Computed values

A neutral In vacancy (next to 1 As and 3 Sb) in In3NAsSb (P3m1) (24-atom cell) was studied in PBE, where its avg. 1NN radial relaxation around the defect (+ outward, − inward) equals -0.480 Å and its maximum change in position of a host atom equals 0.548 Å.
Within PBEsol, a neutral Mo-on-Hf antisite in HfMoN2 (P-6m2) (32-atom cell) is found to have an avg. 1NN radial relaxation around the defect (+ outward, − inward) of -0.056 Å and a maximum change in position of a host atom of 0.229 Å.
A neutral Mo-on-W antisite in WMoSe2Te2 (P-6m2) (under -0.75% of biaxial strain in the (0001) plane (on the ordered crystal's own axes), 24-atom cell) was studied in rev-vdW-DF2, where its avg. 1NN radial relaxation around the defect (+ outward, − inward) equals -0.006 Å and its maximum change in position of a host atom equals 0.006 Å.
A neutral Rh antisite on the Al site (site 3 of 5) in orthorhombic RhAl₅ (Amm2) (supercell of 36 atoms) was studied in PBEsol, where its avg. 1NN radial relaxation around the defect (+ outward, − inward) equals -0.022 Å and its maximum change in position of a host atom equals 0.237 Å.